First-principles data

Crystal & Space group & Functional & Shear modulus of elasticity [GPa] & Young's modulus of elasticity [GPa] \\
\hline
Ni5GeO4(BO3)2 & Pmc21 & r2SCAN+U & 79 & 206 \\
CoNiGa2 & P4/mmm, tetragonal & DFT (r2SCAN) & 72 & 191 \\
Cs2MoCl6 & I4/mmm & DFT (r2SCAN) & 7 & 17 \\
BaSr2Br6 & P-31m, trigonal & DFT (r2SCAN) & 7 & 18 \\
Ni3Cu2Ga & P4/mmm, tetragonal & DFT (r2SCAN) & 58 & 158 \\
Ba6N3Br2Cl & P-3m1, trigonal & r2SCAN+rVV10 & 20 & 53 \\
BaGaF5 & P2_12_12_1, orthorhombic & DFT (r2SCAN) & 26 & 66 \\
perovskite PrVO3 & - & DFT (r2SCAN) & 86 & 224 \\
Cu2MgSiTeSe3 & Cm, monoclinic & DFT (r2SCAN) & 25 & 66 \\
Ti2TaSi2 & P4/mbm, tetragonal & DFT (r2SCAN) & 117 & 287 \\
Sr3AlO4F & I4/mcm & DFT (r2SCAN) & 61 & 153 \\
α-BaTi(PO4)2 & - & r2SCAN+rVV10 & 47.5 & 117 \\
GaSbO4 & I4_1md, tetragonal & DFT (r2SCAN) & 109 & 278 \\
Ca2In & Pnma & DFT (r2SCAN) & 18 & 45 \\
Li2CaI4 & C2/m, monoclinic & r2SCAN+rVV10 & 6 & 16 \\
Ag4CdGe2S7 & Cc, monoclinic & DFT (r2SCAN) & 15 & 41 \\
Ti2Ta3B6 & Amm2 & DFT (r2SCAN) & 230 & 540 \\
Si2Se & Imma & r2SCAN+rVV10 & 25 & 67 \\
Cu(IO3)2 & P2_1/m, monoclinic & r2SCAN+rVV10 & 26 & 64 \\
AlOF & Pnma, orthorhombic & DFT (r2SCAN) & 65 & 160 \\
alpha-Al4SiC4 & - & DFT (r2SCAN) & 136 & 325 \\
TiO & P-62m, hexagonal & DFT (PBEsol) & 145 & 362 \\
Ti2PdCu2 & P4/nmm, tetragonal & DFT (r2SCAN) & 68 & 177 \\
Hf3ZrZnGa11 & P4mm & DFT (r2SCAN) & 74 & 182 \\